Simulation summary

compound, system, theory, remark, energy of the lowest bright exciton [eV]
hexagonal Gd2O3, shear strain of +3.6% between the [11-20] and [1-100] directions, HSE06+BSE, "doubtful: the k-points may have missed a band edge, or a crossing of bands", 5.233